DFT results

- YNbO4 (Ima2): r2SCAN+U ΔHf -3.49 eV/atom